{"compound": "Hf4AlN2", "space_group": "Cmcm", "method": "PBEsol", "density [g/cm³]": 12.27, "energy above competing phases [meV/atom]": 59, "states at Fermi level [per eV per atom]": 0.36}